DFT results

Pt4MoW, (110) thin film, approximately 8 Å thick, with V on the outermost Mo sites; HSE12s; theoretical bandgap energy: 0.00 eV
Al2Ga3NP4(010) surface (Cm), 5.6 Å thick film; LDA; theoretical bandgap energy: 0.68 eV